* aqueous cleavage of the Si-C bond of SiH-CH2 at a corner of the cage Si4(CH2)6, whose other corners bear H (a cluster model of SiC) by water, associative pathway in pure water, 3 extra explicit H2O: ωB97M-V/SMD//B3LYP-D4 (remark: this method missed its lab check) ΔG of the reactant complex vs. separated reactants (25 °C) 21.5 kJ/mol, G(adduct intermediate) − G(separated reactants) at 25 °C 186.3 kJ/mol, ΔG_TS2 relative to the free reactants (Si-C breaking with H transfer, T = 25 °C) 218.3 kJ/mol, product-complex free energy at 25 °C, referenced to the free reactants -46.4 kJ/mol
* H3PO4-mediated Si–N bond scission by water at the Si(NH2)2-NH unit of the Si(NH2)2NH(SiH2NH)3 ring (silicon nitride cluster model, aqueous phase), 3 added explicit waters, c(etchant) = 1 mol/L, along the associative path: LC-ωPBE-D3(BJ)/SMD//B3LYP-D4 (remark: this method missed its lab check) ΔG of the reactant complex vs. separated reactants (25 °C) -18.3 kJ/mol, first transition-state free energy referenced to the reactants at infinite separation (silicon–oxygen bond formation, 25 °C) 12.8 kJ/mol, ΔG of the first intermediate (adduct) vs. separated reactants at 25 °C -42.6 kJ/mol, ΔG(TS2, 2 H transfers) vs. separated reactants at 25 °C -28.7 kJ/mol, Gibbs free energy of the second intermediate (adduct) relative to the separated reactants at 25 °C -61.4 kJ/mol, ΔG(TS3, Si–O formation) vs. separated reactants at 25 °C -16.4 kJ/mol
* scission of the Si-N bond of Si(OH)3-NH2 (a Si3N4 model cluster) by HF2⁻ in aqueous solution, 4 added explicit waters, c(etchant) = 1 mol/L, along the associative path: ωB97M-V/C-PCM//B3LYP-D4 (remark: this method missed its lab check) ΔG of the reactant complex vs. separated reactants (25 °C) 4.4 kJ/mol, first transition-state free energy referenced to the reactants at infinite separation (silicon–fluorine bond formation, 25 °C) 28.8 kJ/mol, G(adduct intermediate) − G(separated reactants) at 25 °C -29.9 kJ/mol, ΔG of TS2 vs. separated reactants (Si–N cleavage, 25 °C) -15.9 kJ/mol, product-complex free energy at 25 °C, referenced to the free reactants -33.3 kJ/mol
* scission of the Si-H bond of SiH3-H by HF with H3O⁺ in water, with 3 extra waters treated explicitly, 1 mol L⁻¹ preassembled etchant, direct pathway involving no adduct: r²SCAN-D4/SMD//B3LYP-D4 (remark: this method missed its lab check) ΔG of the reactant complex vs. separated reactants (25 °C) 29.1 kJ/mol, Gibbs energy of activation Δ‡G from separated reactants (silicon–fluorine bond formation, silicon–hydrogen bond cleavage and 3 hydrogen transfers, T = 25 °C) 85.6 kJ/mol, product-complex free energy at 25 °C, referenced to the free reactants -41.9 kJ/mol
* cleavage of the Si–C bond in SiF3-CH2Si(OH)3 (model cluster for SiC or SiCO) by aqueous HF2⁻, 3 added explicit waters, c(etchant) = 1 mol/L, along the associative path: ωB97M-V/SMD//B3LYP-D4 (remark: this method missed its lab check) ΔG of the reactant complex vs. separated reactants (25 °C) 7.3 kJ/mol, Gibbs energy of activation for TS1 measured from the separated reactants (Si-F formation and H transfer, 25 °C) 13.2 kJ/mol, ΔG of the first intermediate (adduct) vs. separated reactants at 25 °C -11.5 kJ/mol, ΔG_TS2 (Si-F bond forming + H transfer, T = 25 °C, relative to the free reactants) 25.5 kJ/mol, Gibbs free energy of the second intermediate (adduct) relative to the separated reactants at 25 °C 8.1 kJ/mol, Gibbs energy of the third transition state relative to the separated reactants (Si-C breaks and 3 H transfers, 25 °C) 92.9 kJ/mol
* the aqueous cleavage of the Ge-O bond of Ge(OH)3-OGe(OH)3 (a cluster model of GeO2) by HF2⁻, 1 further explicit water, etchant at 1 mol/L, associative path: LC-ωPBE-D3(BJ)/SMD//B3LYP-D4 (remark: this method missed its lab check; with so few waters the separated reactants lie too high, so the etchant seems too reactive) ΔG of the reactant complex vs. separated reactants (25 °C) 1.9 kJ/mol, first transition-state free energy referenced to the reactants at infinite separation (germanium–fluorine bond formation, 25 °C) 20.9 kJ/mol, ΔG of the first intermediate (adduct) vs. separated reactants at 25 °C 11.4 kJ/mol, Gibbs free energy of the second intermediate (adduct) relative to the separated reactants at 25 °C 17.1 kJ/mol, free energy at 25 °C of the third activated complex (cleavage of the Ge-O bond) with the separated reactants taken as zero 27.6 kJ/mol, product-complex free energy at 25 °C, referenced to the free reactants -14.5 kJ/mol
* the aqueous cleavage of the Si-As bond of SiH2(OH)-AsH2 (a cluster model of arsenic-doped silicon) by acid hydrolysis with H3O⁺, 3 further explicit waters, etchant at 1 mol/L, associative path: ωB97M-V/C-PCM//B3LYP-D4 (remark: this method missed its lab check; probably too high, as the hydronium must stay beside the bond) ΔG of the reactant complex vs. separated reactants (25 °C) 36.5 kJ/mol, G(TS1) − G(separated reactants), 2 H transfers, 25 °C 94.6 kJ/mol, free energy of INT1 (bond still intact) relative to isolated reactants at 25 °C 79.7 kJ/mol, Gibbs free energy of the second intermediate (adduct) relative to the separated reactants at 25 °C 46.4 kJ/mol, product-complex free energy at 25 °C, referenced to the free reactants -17.5 kJ/mol
* Si(SiH3)2(OH)-H + H2O (aqueous Si–H cleavage, H3PO4-assisted, Si cluster model), 3 added explicit waters, c(etchant) = 1 mol/L, along the associative path: LC-ωPBE-D3(BJ)/SMD//B3LYP-D4 (remark: this method missed its lab check) ΔG of the reactant complex vs. separated reactants (25 °C) 12.9 kJ/mol, ΔG_TS1 vs. isolated reactants (Si–O bond making plus 2 H transfers, T = 25 °C) 97.1 kJ/mol, ΔG of the first intermediate (adduct) vs. separated reactants at 25 °C 89.4 kJ/mol, Gibbs free energy of the second intermediate (adduct) relative to the separated reactants at 25 °C 104.0 kJ/mol, ΔG of the third saddle point relative to separated reactants, concerted Si-H breaking and H transfer, 25 °C 106.1 kJ/mol, product-complex free energy at 25 °C, referenced to the free reactants -50.8 kJ/mol